Simulation summary

1. ε-InSe, neutral selenium vacancy defect (site 1 of 2), Se-rich case, periodic cell with 32 atoms: PET-OMat-S+D3(BJ) (machine-learned potential) E_f 2.37 eV
2. RbAu4In6 (space group P-6m2, no. 187), neutral gold antisite on the indium site (4-fold site), 33-atom simulation cell, with respect to the elemental phases: r2SCAN E_f 0.40 eV
3. Mo (space group Im-3m, no. 229), neutral interstitial nitrogen, 32-atom simulation cell, with respect to the elemental phases: MACE-MPA-0 (machine-learned potential) E_f 0.66 eV
4. TaNbAl6 (space group P4/mmm, no. 123), neutral aluminum vacancy defect (next to 8 Al and 4 Ta), 32-atom simulation cell, with respect to the elemental phases: SevenNet-l3i5 (machine-learned potential) E_f 1.87 eV
5. 2H-MoTe2, neutral tellurium vacancy defect, Mo-rich case, periodic cell with 24 atoms: LDA (remark: doubtful: it includes the strain energy of another functional's geometry) E_f 2.89 eV
6. W2Ta3 (space group Fmmm, no. 69), neutral interstitial oxygen, Ta-rich case, periodic cell with 35 atoms: PBEsol E_f -3.25 eV
7. Sc3AlN4 (space group P-43m, no. 215), neutral aluminum antisite on the scandium site, 32-atom simulation cell, with respect to the elemental phases: revTPSS (remark: doubtful: it includes the strain energy of another functional's geometry) E_f 0.60 eV
8. TiSnS3Se (space group P3m1), neutral S vacancy (site 2 of 3), 24-atom cell, from the pure elements: PET-OMat-S (machine-learned potential) (remark: doubtful: it includes the strain energy of another functional's geometry) E_f 2.31 eV
9. RuCoAl2 (space group P4/mmm, no. 123), neutral aluminum antisite on the cobalt site, 32-atom simulation cell, with respect to the elemental phases: r2SCAN E_f 0.82 eV
10. W2NiAl5 (space group P4/mmm, no. 123), neutral aluminum vacancy defect (next to 6 Al, 2 Ni and 4 W), 32-atom simulation cell, with respect to the elemental phases: PET-OMat-S (machine-learned potential) E_f 2.44 eV
11. BaTiO3 (space group Pm, no. 6), neutral barium vacancy defect, 30-atom simulation cell, with respect to the elemental phases: MACE-MPA-0+D3(BJ) (machine-learned potential) E_f 8.92 eV
12. SnGe9 (space group R3m), neutral Ge vacancy (site 7 of 9), 30-atom cell, Sn-rich: LDA (remark: doubtful: it includes the strain energy of another functional's geometry) E_f 2.95 eV
13. TaW2N3 (space group P-6m2, no. 187), neutral nitrogen self-interstitial, 24-atom simulation cell, with respect to the elemental phases: LDA (remark: doubtful: it includes the strain energy of another functional's geometry) E_f 1.68 eV
14. InScAl4N6 (space group P3m1, no. 156), neutral nitrogen vacancy defect (site 5 of 6), 36-atom simulation cell, with respect to the elemental phases: MACE-MPA-0 (machine-learned potential) E_f 4.18 eV
15. Ga2AlPSb2 (space group P3m1, no. 156), neutral aluminum antisite on the antimony site (next to 1 Al and 3 Ga), 24-atom simulation cell, with respect to the elemental phases: PBEsol+D3 (remark: doubtful: it includes the strain energy of another functional's geometry) E_f 1.76 eV
16. Al3InPAs2Sb (space group Amm2, no. 38), neutral indium antisite on the aluminum site (next to 2 As, 2 P and 2 Sb), 32-atom simulation cell, with respect to the elemental phases: r2SCAN E_f 0.64 eV
17. vacancy-ordered double perovskite Rb2PtCl6, neutral platinum vacancy defect, 36-atom simulation cell, with respect to the elemental phases: r²SCAN+rVV10 (remark: doubtful: it includes the strain energy of another functional's geometry) E_f 6.06 eV
18. ZrCo2 (space group Fd-3m), neutral N interstitial, 24-atom cell, Co-rich: SevenNet-0 (machine-learned potential) E_f -0.39 eV
19. Mg3Zn2O5 (space group C2/m, no. 12), neutral oxygen vacancy defect (next to 3 Mg and 3 Zn), 30-atom simulation cell, with respect to the elemental phases: LDA E_f 5.69 eV
20. W2S3Se (space group P3m1), neutral H interstitial, 24-atom cell, from the pure elements: TPSS (remark: doubtful: it includes the strain energy of another functional's geometry) E_f 1.43 eV
21. RuNiAgAl2 (space group I4mm), neutral Ni-on-Ru antisite, 25-atom cell, from the pure elements: PBE E_f -0.41 eV
22. YGaN2 (space group P-4m2), neutral Y vacancy, 32-atom cell, from the pure elements: MACE-MPA-0+D3(BJ) (machine-learned potential) E_f 7.29 eV
23. TaSiC2 (space group P3m1, no. 156), neutral carbon vacancy defect (site 6 of 6), 36-atom simulation cell, with respect to the elemental phases: LDA (remark: doubtful: it includes the strain energy of another functional's geometry) E_f 1.45 eV
24. Cu2GaAlS4 (space group I-4, no. 82), neutral copper vacancy defect (site 1 of 2), (001) biaxial strain ε = +2.25%, 32-atom cell, relative to the pure elements: PBE+D3(BJ) (remark: doubtful: it includes the strain energy of another functional's geometry) E_f 0.86 eV
25. paratellurite (TeO2), neutral oxygen self-interstitial, O-rich case, periodic cell with 24 atoms: MACE-MPA-0+D3(BJ) (machine-learned potential) E_f 0.86 eV
26. W3S5Te, neutral tungsten vacancy defect (next to 6 S) in a sheet, 27-atom simulation cell, with respect to the elemental phases: PET-OMat-S (machine-learned potential) E_f 5.53 eV
27. RuGe (space group Pm-3m), neutral Ge-on-Ru antisite, 32-atom cell, Ru-rich: r2SCAN (remark: doubtful) E_f 4.12 eV
28. CaF2 (space group Fm-3m, no. 225), neutral fluorine vacancy defect, F-rich case, periodic cell with 24 atoms: PBE E_f 6.57 eV
29. SrCaSTe (space group R3m, no. 160), neutral sulfur antisite on the tellurium site, 28-atom simulation cell, with respect to the elemental phases: r²SCAN+D4 (remark: doubtful: it includes the strain energy of another functional's geometry) E_f -0.84 eV
30. delta′-NbN, neutral nitrogen vacancy defect, N-rich case, periodic cell with 36 atoms: PBE E_f 2.64 eV
31. BaSrF2I2 (space group Imma, no. 74), neutral barium antisite on the strontium site, 24-atom simulation cell, with respect to the elemental phases: PBE E_f -0.17 eV
32. Pb4SnSe5 (space group C2/m, no. 12), neutral lead vacancy defect (site 2 of 2), 30-atom simulation cell, with respect to the elemental phases: PBEsol E_f 1.84 eV